First-principles data

With HSE06 ΔSCF on r²SCAN geometries, we obtain for the Zr_Ga-Ca_Ga associate in β-Ga₂O₃ (C2/m) (charge 0, on the Ga site with 6 O at 1.94 to 2.07 Å, atom: O with 2 Ga at 1.85 to 2.01 Å, 1 Zr at 2.11 Å and 1 Ca at 2.35 Å, 2.1 Å from the defect) (remark: such values missed their lab check) a core-level O 1s binding-energy shift (relative to the same site in the perfect crystal) of -0.11 eV and a core-level O 1s binding-energy shift (relative to the mean over O's sites in the perfect crystal) of -0.01 eV.
With HSE06, we obtain for V_O containing one H in amorphous In_2Ga_1Zn_1O_x (mean over 3 sites with 1 In + 1 Ga + 1 Zn around the site) (remark: a learned potential made the glass; not checked against measurements) a lowest single-hop barrier (charge +1, from H on metal to a hydroxyl) of 1.35 eV.
Calculations on a surface O atom (bonded to 4 La; 0.7 Å below the adsorbate-free surface's top heavy atom) beside reacted SiHMe3 (split into C3H9Si (on O) and H (on La)) on clean h-La₂O₃(0001) surface (coverage 0.83 per nm²) with r²SCAN ΔSCF on r²SCAN+rVV10 geometries (remark: its lab check passed, but had no case like this; the substrate's O line converged slowly; other products may be lower; a little less sure, as it converged slowly) yield a core-level O 1s binding-energy shift (relative to the substrate's own line) of -0.02 eV and a final-state (screening) part of the O 1s shift (relative to the substrate's own line) of 0.12 eV.
Calculations on an O atom (neighbours Zn at 1.91 Å (which has 2 O), Zn at 2.00 Å (4 O), Zn at 2.09 Å (4 O), In at 2.24 Å (6 O); 2.84 Å from the defect) at an O vacancy (charge 0; the missing O was bonded to 1 In and 3 Zn; nearest metals Zn at 1.3 Å, Zn at 1.5 Å, Zn at 2.1 Å, In at 2.6 Å and In at 3.4 Å) in a-InZnO (In:Zn = 1:5) with r²SCAN with a full core hole (remark: such values missed their lab check; a learned potential made the glass; includes a lasting rearrangement of the glass) yield a shift of the onset of the O K-edge absorption (relative to the same atom without the defect) of -0.10 eV and a shift of the centroid of the O K-edge absorption (relative to the same atom without the defect) of -0.17 eV.
With transition-state theory on HSE06-D3(BJ)//r²SCAN+rVV10, we obtain for the etch step (*O)3SiF + HCl(g) + NH3(g) → (*O)2SiClF + *OH + NH3(g) (HCl breaking the Si-O back bond, with NH3 as the proton's relay) on amorphous SiO₂ surface with a coverage of 4.1 OH/nm² (at the Si that starts bonded to F at 1.58, O at 1.60, O at 1.61 and O at 1.63 Å, whose 1.63 Å bond breaks, 1.45 nm² cell) (remark: r2SCAN+rVV10 missed its lab check on barriers; a higher saddle may lie on the way; a proton is already shared or passed in the adsorbed state; one patch of a glass that a learned potential made; one site of one small amorphous model; the reference surface relaxed to a lower form; the saddle covers only a later part of the step; the surface is metastable, as it has a lower form) a log10 of the rate constant of crossing the barrier in s⁻¹ (from the adsorbed state, 25 °C) of -11.6, a log10 of the rate constant of crossing the barrier in s⁻¹ (from the adsorbed state, 250 °C) of -1.2 and a log10 of the rate constant of crossing the barrier in s⁻¹ (from the adsorbed state, 600 °C) of 4.4.
Calculations on non-polar orthorhombic (Pbcn) Hf0.5Zr0.5O2 with Y on 6.25% of the cation sites and W on 3.12% of the cation sites (stress-free, one quasi-random Zr15Hf14Y2WO64 cell) with r²SCAN+rVV10 yield an effective coordination number of W of 5.6, a mean bond length of W of 1.912 Å, an effective coordination number of O of 2.8 and a mean bond length of O of 2.081 Å.
Calculations on the reaction H(surface) + 1/2 Br2(g) → Br(surface) + 1/2 H2(g) on 4H-SiC(0001) with each top Si singly capped by H, 6.1 H per nm² of which are replaced by Br (0.98 nm² cell) with HSE06//r²SCAN+rVV10 (remark: r2SCAN+rVV10 missed its lab check on metals; on the hexagonally stacked one of this polytype's two terraces) yield a mean reaction energy (from zero up to this coverage) of -1.00 eV.
Calculations on a capacitor stack at 0 V (film: wurtzite Al₀.₆₇Sc₀.₃₃N (0001), both electrodes: Ru (0001)) (10 cation planes thick, ordered alloy with zigzag chains of the rarer cation, hcp Ru strained to fit the film, abrupt single-domain model) with PBEsol with a finer k-mesh on r²SCAN+rVV10 geometries (remark: the same calculation in r2SCAN+rVV10 missed its lab check; includes any change in the interface's bonding) yield a change in the electron barrier on polarization switching (pointing away from the electrode minus toward it) of -0.28 eV.
With r²SCAN on HSE06 geometries, we obtain for the O_N-Hf_Si associate in β-Si₃N₄ (charge 0, spin 1/2, on the N site with 3 Si at a mean 1.73 Å, about Cs symmetry, nucleus: Hf with 4 N at 1.99 to 2.61 Å and 1 O at 2.08 Å, part of the defect and with the most spin) (remark: this charge is never the stable one) a net spin on the atom (in its Voronoi cell) of 0.449 electrons.
With DD-PBE0, we obtain for an H at an O vacancy site in amorphous In Ge oxide with In and Ge in the atomic ratio 5:1 (Fermi level at the conduction band minimum, against ½O2 and ½H2) (remark: a learned potential made the glass; not checked against measurements; some of its traps are shallow in r2SCAN, and may ionise in a larger cell) a standard deviation over sites of the formation energy (charge -1) of 0.74 eV.
With HISS, we obtain for C_O defect near the interface between amorphous Al₂O₃ and the amorphous InGaZnO₄ beneath it (1.2 Å into the amorphous InGaZnO4 from interface 1) (remark: one site in one model; the glass itself may hold the carrier; includes a wider rearrangement of the stack; an unsure charge correction; its depth differs with its charge; the same calculation in HSE06 missed its lab check) a transition level above valence band of amorphous InGaZnO4 (+6/+4) of 3.09 eV.
Calculations on an Mn atom inserted into amorphous Si₂N₂O (charge 0, mean over cells' lowest sites) with r2SCAN (remark: this method missed its lab check; a learned potential made the glass; the guest binds to a flaw of the glass in some cells) yield a distance from Mn to its nearest atom of 1.95 Å.
With RPBE on rescaled r²SCAN geometries, we obtain for Bᵢ in Ni₂Al₃ (P3̄m1) (B takes a site of Ni and pushes that atom out, under 1 bar each of B2H6 and H2, if no compound forms) (remark: not checked against measurements; the lowest interstitial has a host atom off its site, which may take a high barrier to reach; in the undisturbed crystal it would dissolve less, bind to vacancies more strongly and perhaps move faster) a log10 of the solubility in B atoms per host atom (100 °C) of -16.4 and a log10 of the solubility in B atoms per host atom (400 °C) of -6.3.
With PBEsol, we obtain for Ni3Sn4 (C2/m) (remark: not checked against measurements) a squared Drude plasma energy (xx, along a) of 18.6 eV², a squared Drude plasma energy (yy, along b) of 33.4 eV² and a squared Drude plasma energy (zz) of 20.8 eV².
With RPBE on rescaled r²SCAN geometries, we obtain for an isolated 0.98 nm thick (0001) slab of Ta₂N (P3̄m1) (6 atomic layers, both faces Ta-terminated and cut 1.26 Å above the next N layer, 300 K, current along [1-100]) (remark: not checked against measurements) a ballistic conductance per width (Fermi level shifted by -0.2 eV) of 10.5 G₀/nm, a ballistic conductance per width (Fermi level shifted by -0.1 eV) of 8.02 G₀/nm, a ballistic conductance per width (Fermi level shifted by +0.1 eV) of 7.57 G₀/nm and a ballistic conductance per width (Fermi level shifted by +0.2 eV) of 7.68 G₀/nm.
Calculations on the Si-doped Σ13 (431)[1̄11] symmetric tilt GB in fcc Cu (substituting for Cu, 1.02 solute atoms per nm²) with r²SCAN + Landauer transport (remark: this method missed its lab check on pure metals' clean boundaries; may not be converged) yield a specific resistance added to the clean boundary's of 0.030 fΩ m², a specific resistance of 0.172 fΩ m², a mean electron reflection probability of 16.6 % and a Landauer conductance per area of 0.9648 ×10¹⁵ S/m².
With TASK, we obtain for the Cl-decorated V_S near the interface between amorphous SiO₂ and monolayer MoS₂ (1.5 Å into the monolayer MoS2 from interface 1) (remark: one site in one model; shallow levels aren't counted) a stable charge with the Fermi level at the VBM of monolayer MoS2 of 1 e and a stable charge with the Fermi level at the CBM of monolayer MoS2 of 0.00 e.
Calculations on an extra O atom in amorphous Ni50Ta50 (mean over cells, without zero-point energy) with r2SCAN (remark: not checked against measurements; for H in metallic glasses such barriers are mostly above the measured ones; a learned potential made the glass) yield an activation energy of permeation (per atom, from triplet O2 gas) of -1.90 eV.
Calculations on Ca-Sn co-doped h-BN-like GaN (8.33% Ca, 8.33% Sn of cation sites), constrained to be planar (stress-free, one quasi-random Ga40Ca4Sn4N48 cell) with r²SCAN+rVV10 yield a volume per cation site of 23.39 Å³ and a c/a ratio of 1.378.
Calculations on the product complex of the gas-phase ligand exchange NbH2F3 + AlH3 → NbH3F2 + AlH2F (singlet) with PBE0-D3(BJ)//ωB97X-D3(BJ) (remark: not checked against measurements) yield an enthalpy at 298 K relative to the separated reactants of -168.9 kJ/mol.
Calculations on the V_Se-Re_W associate in 2H-WSe₂ (2H polytype, at the measured lattice, charge +1, atom: Re with 5 Se at 2.47 to 2.51 Å and 2 W at 3.07 Å, part of the defect) with r²SCAN ΔSCF (remark: such values missed their lab check, which had only other elements; the frozen core may make Re's shifts too large; less sure, as charge may have moved towards the hole) yield a core-level Re 4f binding-energy shift (relative to Re on W's site at charge +1) of -0.18 eV and a final-state (screening) part of the Re 4f shift (relative to Re on W's site at charge +1) of -0.11 eV.
Calculations on 2H-WS2 (P63/mmc) with Sb on 2.08% of the S sites (7.7×10²⁰ cm⁻³) (bulk layered crystal, periodic array of neutral dopants, at the undoped r2SCAN+rVV10 lattice, no spin-orbit coupling) with LAK on r²SCAN+rVV10 geometries (remark: not checked against measurements) yield an energy of the conduction valley at 0.25 of the way from K to H relative to the band edge (undoped host) of 0.163 eV and a change on doping in the energy of the conduction valley at 0.25 of the way from K to H relative to the band edge of 0.055 eV.
Calculations on gaseous MoCl5(py)⁺ (singlet, cation of: pentachloro(pyridine)molybdenum) with ωB97X-D3(BJ) yield a Hirshfeld charge on the Mo atom of 0.77 e, a least positive Hirshfeld charge on one Cl atom of -0.03 e, a most positive Hirshfeld charge on one Cl atom of 0.04 e and a Hirshfeld charge on the pyridine ligand of 0.32 e.
Calculations on an F atom (bonded to Cl; F-Cl 1.66 Å) of intact adsorbed ClF3 on fluorinated monoclinic HfO2(001), with 7.6 bridging F per nm² (coverage 0.95 per nm²) with r²SCAN+rVV10 (remark: one of several forms of this termination; the surface is metastable, as it has a lower form; at best metastable, as a reacted form is lower) yield a height above the adsorbate-free surface's top heavy atom of 2.4 Å.